Calculated properties

| formula | symmetry | functional | remark | heat of formation [eV/atom] |
|---|---|---|---|---|
| Rb2LiIrCl6 | I4/m, #87 | r2SCAN meta-GGA | doubtful | -1.62 |
| HfIrGa | F-43m, #216 | DFT-LDA | - | -0.60 |
| HfMoSn | I4/mmm | rev-vdW-DF2 | - | -0.05 |
| TaRh2Al3 | P4mm, #99 | MACE-MPA-0 (machine-learned potential) | - | -0.67 |
| Ga3AlAs2Sb2 | R3m | SevenNet-0 (machine-learned potential) | - | -0.24 |
| ordered TiGa0.5Al0.5 | Fm-3m, #225 | GGA-PBEsol | - | -0.30 |
| In2Al2NP3 | Amm2, #38 | GGA-PBEsol | - | -0.33 |
| BeZnCd2SeTe3 | Amm2 | MACE-MPA-0+D3(BJ) (machine-learned potential) | - | -0.38 |
| Li3Lu2ScTe6 | P-31m | GGA-PBEsol | - | -1.24 |
| FeNiSi2 | P4/mmm, #123 | r2SCAN meta-GGA | - | -0.25 |
| PtNiCu2 | I4/mmm, #139 | GGA-PBEsol | - | -0.06 |
| NiPd5In2Sn4 | Immm, #71 | PET-OMat-S (machine-learned potential) | - | -0.45 |